r2SCAN+rVV10//rev-vdW-DF2 run on reaction Mo((CH3)3CN)2(N(CH3)2)2* → Mo((CH3)3CN)2(CH3NCH2)(N(CH3)2)* + H* on Si-terminated tetragonal MoSi2(112) precovered with 1.8 (CH3)3CN per nm², 1.65 nm² surface supercell (remark: the same calculation in rev-vdW-DF2 missed its lab check on clean surfaces' barriers; the barrier may be far too high, as the path may not begin at the reactant's lowest pose; the surface itself rearranges; only an estimate, as no saddle converged) finished: transition-state energy referenced to the vapor-phase reactant = -1.24 eV, difference in gas-referenced transition-state energy between the covered and clean surfaces (covered − clean) = 0.75 eV
HSE06 on r2SCAN geometries run on amorphous In-Ga-Zn oxide (In:Ga:Zn = 4:1:1), O atom (bonded to 3 In and 1 Ga; 2.66 Å from the defect) at an O vacancy with one H 2.9 Å away (charge -1; as H on metal; the missing O was bonded to 3 In and 1 Zn; the metals nearest to the vacant site are In at 1.9 Å, In at 2.1 Å, Zn at 2.2 Å, In at 2.2 Å and In at 3.6 Å) (remark: such values missed their lab check; a learned potential made the glass; it may ionize in a larger cell; metals trap two of the electrons, and in HSE06 such forms are almost never as stable as charge +1) finished: ¹⁷O quadrupolar coupling constant C_Q = 3.23 MHz
RPBE//rev-vdW-DF2 run on NO* + * → N* + O* on Ir(100), with * a surface site finished: barrier height from the adsorbed reactant to the transition state = 0.54 eV
DD-r2SCAN run on gallium(III) arsenide (GaAs), defect pair of a vacant As site and a Sn dopant on a Ga site, total magnetization (μB): 0 for q = 0, 1 for q = -1 (remark: the same atoms are lower as another defect) finished: ΔQ (0/-1) = 5.24 amu^½ Å, max. atomic displacement, 0/-1 = 0.57 Å
DFT (r2SCAN) run on hexagonal aluminium nitride (AlN) [P63mc], (10-10) cleavage through a layer of substitutional Te on N sites, B4 structure, planar density of tellurium atoms 1.62/nm², equivalent to 1 in 4 primitive cells of the plane, zero net cell charge, atomic layers 1.79 Å apart at the cleavage plane, each half ending in Al and N (remark: on a k-mesh that may miss the band edges) finished: calculated band-gap energy at an unrelaxed cleavage opening of 0.25 Å = 0.64 eV, calculated band-gap energy at an unrelaxed cleavage opening of 0.45 Å = 0.44 eV, calculated band-gap energy at an unrelaxed cleavage opening of 0.65 Å = 0.24 eV, calculated band-gap energy at an unrelaxed cleavage opening of 0.9 Å = 0.00 eV, calculated band-gap energy at an unrelaxed cleavage opening of 1.4 Å = 0.00 eV, calculated band-gap energy at an unrelaxed cleavage opening of 2.2 Å = 0.00 eV
PBE0-D3(BJ)/SMD//B3LYP-D4 run on the aqueous cleavage of the Si-H bond of Si(OSiH3)2(SiH3)-H (a cluster model of silicon's native oxide) by HF with H3O⁺, 3 further explicit waters, etchant at 1 mol/L, its parts already together, associative path (remark: this method missed its lab check; the change with temperature is unreliable) finished: per-bond log10 TST rate (rate in s⁻¹) for 1 M preassociated etchant at T = 80 °C = -0.8
DFT (r2SCAN) run on amorphous ternary oxide containing indium and zinc in a mole ratio of 1 to 2, O atom (bonded to 4 Zn; 3.23 Å from the defect) at an O vacancy (charge +2; the missing O was bonded to 4 Zn; nearest metals Zn at 2.0 Å, Zn at 2.1 Å, Zn at 2.3 Å, Zn at 2.5 Å and Zn at 3.5 Å) (remark: not checked against measurements; a learned potential made the glass; includes a lasting rearrangement of the glass; without the cell's charged background, about 0.2 eV higher per unit of positive charge; with the core hole its sign may differ) finished: initial-state O 1s core-level binding energy shift relative to the O average in the defect-free film = 0.90 eV, initial-state ΔBE(O 1s) vs. the same atom without the defect = 0.31 eV
DD-r2SCAN run on alpha-quartz silicon dioxide, defect pair of a Ge dopant on a Si site and a B dopant on a Si site, net spin moment: 2 μB for charge +1, 1 μB for charge 0, metastable defect configuration for charge 0 finished: (+/0) donor level above the valence band = 1.61 eV, (+/0) donor level below the conduction band = 8.97 eV
r2SCAN with semicore states run on amorphous ternary oxide containing gallium and zinc in a mole ratio of 2 to 1, Ga atom (bonded to 4 O at 1.82 to 1.94 Å), sample 6, generated by quenching, no defect introduced (remark: such values missed their lab check; a learned potential made the glass) finished: ⁷¹Ga NMR quadrupolar coupling parameter C_Q = -23.6 MHz
r2SCAN with half a core hole run on amorphous In-Ga oxide (In:Ga = 2:1), O atom (of a hydroxyl; neighbours In at 2.09 Å (which has 7 O), In at 2.19 Å (6 O), In at 2.36 Å (6 O); H at 1.006 Å; 1.01 Å from the defect) at interstitial H (charge +1; as a hydroxyl; nearest metals In at 2.3 Å, In at 2.5 Å, In at 2.8 Å, In at 2.8 Å and In at 2.8 Å), 1 eV broadening, energy scale calibrated to ZnO's measured peak (remark: such values missed their lab check; a learned potential made the glass) finished: oxygen K-edge photoabsorption onset (defined by σ reaching 0.25 Mb) = 533.11 eV, centre of gravity of the oxygen K-edge X-ray absorption spectrum over 528–548 eV = 540.36 eV, O K-edge XAS peak position (1st of 2 peaks) = 534.5 eV, E_peak (O K-edge XAS, 2nd of 2 peaks) = 541.1 eV
DFT (r2SCAN) run on amorphous ternary oxide containing gallium and zinc in a mole ratio of 1 to 1, O atom (bonded to 2 Ga and 1 Zn; 2.49 Å from the defect) at interstitial H (charge -1; as H on metal; nearest metals Ga at 1.5 Å, Zn at 2.1 Å, Ga at 2.7 Å, Zn at 2.9 Å and Ga at 3.1 Å) (remark: such values missed their lab check; a learned potential made the glass; usually not the lowest form at this charge) finished: ¹⁷O quadrupolar coupling constant C_Q = 5.19 MHz, quadrupolar asymmetry parameter ηQ = 0.66
RPBE run on Si dangling bond (Si_2O≡Si•) near the interface of the HfO2/SiO2 stack with Si(001) (model 2), 0.5 Å into the Si from interface 4, the lower (001) face of Si against SiO2, total charge 0, reaction: Si-H → H in one of that atom's back bonds (remark: one path at one site in one model; the same calculation in HSE06 missed its lab check) finished: activation barrier in the forward direction = 1.81 eV, reverse reaction barrier = 0.08 eV, reaction energy = 1.74 eV
r2SCAN+rVV10//rev-vdW-DF2 run on CH3O adsorbed on Ru(0001) precovered with 5.9 O per nm², 1.02 nm² cell (remark: the same calculation in rev-vdW-DF2 missed its lab check on clean surfaces) finished: formation energy relative to CH4(g), H2O(g) and H2(g) = 0.62 eV, change in adsorption energy relative to the clean surface (positive = weaker binding) = 0.30 eV
DFT-PBEsol run on Ru_3 cluster on Si(111):H with each top-layer Si atom bonded to one H, most stable structure found, including reactions with the surface (remark: the same calculation in r2SCAN+rVV10 missed its lab check; an atom lies within the surface; the lowest form lies wholly beneath the top layer; it reacts with the surface, and a lower structure may well be missing) finished: −E_form per atom of the adsorbed cluster, relative to isolated adatoms (positive = stable) = 0.68 eV, formation energy per atom relative to the bulk metal = 0.81 eV
DFT (r2SCAN) run on 3C-SiC [F-43m], vacancy of Si next to interstitial H, 3C polytype, charge -1, C3v symmetry, local vibrational mode: the highest of 2, mainly a stretch of C-H finished: anharmonic fundamental frequency in the independent-mode approximation = 2861 cm-1, anharmonic first-overtone frequency = 5571 cm-1, anharmonic fundamental ν01 after H → D isotopic substitution = 2126 cm-1, anharmonic H/D frequency ratio = 1.345, (ν_anh − ν_harm)/ν_harm = -4.8 %
harmonic transition-state theory on RPBE//rev-vdW-DF2 run on *H2O + *F → *HF + *OH on Rh(100) (remark: a lower minimum lies just before the saddle; no saddle was found on the path) finished: log₁₀(k1/s⁻¹), forward step, per site with θ = 1 for each adsorbed reactant, T = 200 °C = 13.0, log₁₀(k1/s⁻¹), forward step, per site with θ = 1 for each adsorbed reactant, T = 300 °C = 13.1, log₁₀(k1/s⁻¹), forward step, per site with θ = 1 for each adsorbed reactant, T = 400 °C = 13.1
DFT (r2SCAN) run on indium(III) phosphide (InP), defect pair of a Si dopant on an In site and an O dopant on a P site, charge +2, Cs symmetry, local vibrational mode: the 2nd highest of 7 found about its light atoms, an asymmetric P-Si-P stretch (remark: the defect has a further local mode, which wasn't calculated) finished: harmonic frequency ω = 423 cm-1, harmonic vibrational frequency (64-site supercell, single k-point) = 426 cm-1, harmonic vibrational frequency with ¹⁸O substituted for ¹⁶O at the defect O atom = 422 cm-1, harmonic frequency with the defect's ²⁸Si replaced by ³⁰Si = 414 cm-1
LAK on r2SCAN geometries run on amorphous In-Ga-Zn oxide (In:Ga:Zn = 2:3:1), Ga atom (bonded to 5 O at 1.84 to 2.22 Å), defect-free, quenched sample 7 (remark: such values missed their lab check; a learned potential made the glass) finished: ⁷¹Ga NMR quadrupolar coupling parameter C_Q = 29.3 MHz
r2SCAN with semicore states run on non-crystalline In–Ga–Zn oxide with [In]:[Ga]:[Zn] = 1:1:2, Zn atom (bonded to 4 O at 1.90 to 2.05 Å) (the lower in coupling of 2 such), sample 7, generated by quenching, no defect introduced (remark: such values missed their lab check; a learned potential made the glass) finished: ⁶⁷Zn quadrupolar coupling constant C_Q = -22.2 MHz
LAK on r2SCAN geometries run on amorphous ternary oxide containing indium and gallium in a mole ratio of 1 to 2, Ga atom (bonded to 4 O at 1.84 to 1.92 Å), sample 3, generated by quenching, no defect introduced (remark: such values missed their lab check; a learned potential made the glass) finished: ⁷¹Ga NMR quadrupolar coupling parameter C_Q = -14.8 MHz
hybrid DFT (HSE06) run on Ga_Si substitutional defect near the Si3N4/Al0.25Ga0.75N interface, polar-face model, within amorphous Si3N4, 4.0 Å from interface 1 (Al0.25Ga0.75N (0001), metal face, against Si3N4), 4 N neighbours at the site (remark: one site in one model; this method missed its lab check) finished: isotropic N-14 hyperfine coupling constant of the atom with the largest spin density, charge state 0 = 25.2 MHz
G0W0@ωB97X-D3(BJ)//ωB97X-D3(BJ) run on gaseous RuOCl3, name: trichlorooxoruthenium (remark: not checked against measurements) finished: negative of the energy of occupied level 7 relative to vacuum, counted from the highest, degenerate levels grouped = 13.3 eV, negative of the energy of occupied level 8 relative to vacuum, counted from the highest, degenerate levels grouped = 13.8 eV, negative of the energy of occupied level 9 relative to vacuum, counted from the highest, degenerate levels grouped = 14.2 eV, negative of the energy of occupied level 10 relative to vacuum, counted from the highest, degenerate levels grouped = 14.4 eV, negative of the energy of occupied level 11 relative to vacuum, counted from the highest, degenerate levels grouped = 14.8 eV, negative of the energy of occupied level 12 relative to vacuum, counted from the highest, degenerate levels grouped = 15.6 eV
harmonic transition-state theory on optB88-vdW//rev-vdW-DF2 run on CH2CHCH2(ads) → CH2CHCH(ads) + H(ads) on Al/Cu-terminated θ-CuAl2(101) (remark: the same calculation in rev-vdW-DF2 missed its lab check on barriers) finished: log10 of the backward rate constant in site⁻¹ s⁻¹ at 300 °C and unit coverages = 4.0
rev-vdW-DF2 run on (110) face of bare tantalum, ordered monolayer of the thiol C6HF5S (R-SH → RS* + ½ H2, R = pentafluorophenyl) (remark: not checked against measurements; a small difference, which magnifies errors; at one density or more, a packing with broken molecules is lower, so the layer may not last) finished: reaction energy ΔEr per molecule inserted into the monolayer (from 3.72 to 4.35 molecules/nm², negative if downhill) = -2.8 eV
DFT (r2SCAN) run on gallium(III) nitride (GaN), defect pair of a Mn dopant on a Ga site and a Li dopant on a Ga site, charge -2, Cs symmetry, local vibrational mode: the 2nd highest of 8, in a phonon gap finished: mode kinetic energy fraction on the defect Li = 0.54, KE(N)/KE(mode) for N at 2.01 Å from defect Li (higher ratio of 2 such atoms) = 0.19, fractional contribution to the mode's kinetic energy from the smaller contributor of 2 nitrogen atoms 2.01 Å from the defect's lithium = 0.13, angle of the mode eigenvector to the crystallographic c axis at the defect's lithium atom = 88 deg
hybrid DFT (HSE06) run on monoclinic gallia, defect pair of a Mg dopant on a Ga site and an Al dopant on a Ga site, most favourable atomic arrangement for each defect charge (remark: not checked against measurements) finished: defect relaxation volume in charge state -1 at EF = E_VBM = -0.4 Å³, charge-state -1 relaxation volume, Fermi level pinned to the conduction band edge = -7.8 Å³, sensitivity of the defect formation energy to biaxial tensile strain in the (001) plane, charge state -1, electron chemical potential at the VBM = 1 meV/%, rate of change of formation energy with axial tensile strain, stress applied along [100] only, charge -1, electron chemical potential at the valence band maximum = -2 meV/%
rev-vdW-DF2 run on sublimation 1/2 Cu2(C6H6F9O3P)4(O2CCF3)2(s) → CuC14F21H12O8P2(g) (C6H6F9O3P has SMILES FC(F)(F)COP(OCC(F)(F)F)OCC(F)(F)F), molecular crystal, sp. gr. P21/c, Z_prim = 2, one ordered configuration of the disordered crystal (remark: this method missed its lab check on differences between like compounds) finished: ΔZPE of sublimation = -4.4 kJ mol⁻¹
hybrid DFT (HSE06) run on a Si dangling bond (backed by three O) near the interface of SiO2 on Si(001), 3.1 Å into the amorphous SiO2 from interface 1, total charge 0, reaction: Si-H + H2O → Si-OH + H2 (remark: one path at one site in one model; not checked against measurements) finished: activation barrier in the forward direction = 1.76 eV, reverse reaction barrier = 2.40 eV, reaction energy = -0.65 eV
ωB97M-V//ωB97X-D3(BJ) run on gas-phase dissociative ionization e⁻ + PH(NMe2) → PH + NMe2⁺ (rearranged) + 2 e⁻ (remark: not checked against measurements) finished: 0 K thermochemical threshold energy = 8.75 eV
r2SCAN+rVV10 run on ZnF2(110) surface, ligand transfer F* + AlCl(CH3)2 → Cl* + AlF(CH3)2, which hands Cl to a top Zn atom (originally bonded to 5 F; already with 1 Cl in place of as many F), surface unit cell of 1.65 nm² (remark: other bonds change too) finished: ZPE(TS) − ZPE(IS), with IS the start of the reaction path = 0.00 eV, ZPE correction to ETS (referenced to separated reactants) = 0.00 eV
binary-encounter-Bethe (BEB) theory on G0W0 levels//ωB97X-D3(BJ) run on gaseous Fe(CO)4, name: tetracarbonyliron (remark: not checked against measurements; a ground state's spin is unsure) finished: total electron-impact ionization cross section at the peak = 16.0 Å², electron energy at the peak of the ionisation cross section = 98 eV
r2SCAN+rVV10//rev-vdW-DF2 run on CHCCHCC* dissociation to CHCC* and CHC* on Al–Ir-terminated IrAl(110) with an adlayer of 15.6 Al atoms nm⁻², 1.02 nm² surface supercell (remark: not checked against measurements; the surface itself rearranges; the products may have a lower form, or attract) finished: reaction energy with each species adsorbed separately = 1.22 eV